DFT results

C6H8O4 (P1), at 2 GPa; TASK (remark: doubtful); electron effective mass: 2.86 mₑ
Ag2SiS3 (Cc), on the lattice of Ag2GeS3; DFT (r2SCAN); electron effective mass: 0.23 mₑ
Zr2SiGeO8 (Pmma); DFT (r2SCAN); electron effective mass: 0.52 mₑ
Ga3Se2S (P3m1), -1.5% biaxial strain in the (0001) plane; MS2; electron effective mass: 0.57 mₑ
Ga5C3N (P63mc); DFT (PBEsol) (remark: doubtful); electron effective mass: 0.14 mₑ
MoWN4 (P-6m2), +3% biaxial strain in the (11-20) plane, other dimensions held; DFT (r2SCAN); electron effective mass: 0.50 mₑ
Hf2N2BrI (Pmm2); DFT-LDA; electron effective mass: 0.39 mₑ
ZrSnS2Se2 (P3m1), -1.2% biaxial strain in the (0001) plane; DFT-LDA; electron effective mass: 0.38 mₑ
Pb3GeSe4 (I4/mmm); DFT (r2SCAN); electron effective mass: 0.17 mₑ
AuS2Cl (C2221); SCAN+rVV10; electron effective mass: 0.86 mₑ
double perovskite LiLa2RuO6; DFT (PBEsol) (remark: doubtful: the gap is so narrow that the bands may be inverted); electron effective mass: 1.31 mₑ
Mg2CdS2Te (Cmc21), +4.5% biaxial strain in the (001) plane, other dimensions held; DFT (r2SCAN); electron effective mass: 0.22 mₑ
Mo2S2SeTe, sheet, +2.4% biaxial strain in its plane; HSE12s; electron effective mass: 0.39 mₑ
InGa2Al3Sb6 (R3); DFT (r2SCAN); electron effective mass: 0.07 mₑ
CdBi2O4 (C2/m); HISS (remark: doubtful); electron effective mass: 0.80 mₑ
Cd5Be2S6Se (R3m); AK13; electron effective mass: 0.38 mₑ